Within r²SCAN on r²SCAN+rVV10 geometries, a surface Ge atom (bonded to 3 Ge, and to Br of the adsorbate; 0.5 Å below the adsorbate-free surface's top heavy atom; one of 2 alike) beside reacted Br2 (split into 2 × Br (on Ge)) on bare Ge(100) slab with p(2×2) dimer buckling (coverage 0.78 × 10¹⁴ cm⁻²) (remark: other products may be lower) is found to have a ground-state partial charge on Ge from Bader analysis of 0.36 e, a Bader atomic charge q(Ge) in the core-hole final state, hole charge counted of 0.07 e and a CLS_max − CLS_min for Ge 3d5/2 over like atoms (initial state) of 0.18 eV.